Computed values

ordered Si₀.₅Ge₀.₅C, sheet; DFT-PBE (remark: doubtful: the cell and its end members may not have kept one structure); energy of mixing from SiC and GeC as such sheets 5.705 meV/atom